Computed values

When a neutral V-on-Ta antisite (site 1 of 3) in Ta4NbVN6 (P-6) (36-atom cell, from the pure elements) is calculated with r2SCAN+SOC (remark: doubtful: it includes the strain energy of another functional's geometry), the defect formation energy is 0.3 eV.
We ran TM on a neutral Hf monovacancy in hexagonal Ca2HfIr3 (P6_3/mmc) (36-atom supercell, referenced to the pure elements) (remark: doubtful: it includes the strain energy of another functional's geometry) and found that its defect formation energy is 4.0 eV.
When a neutral Zn vacancy (site 6 of 7) in Zn7S6Te (R3m) (42-atom cell, from the pure elements) is calculated with TM (remark: doubtful: it includes the strain energy of another functional's geometry), the defect formation energy is 2.2 eV.
When a neutral As interstitial in In2GaAl3As6 (P3m1) (36-atom cell, from the pure elements) is calculated with HSE06 hybrid DFT (remark: doubtful: it includes the strain energy of another functional's geometry), the defect formation energy is 3.2 eV.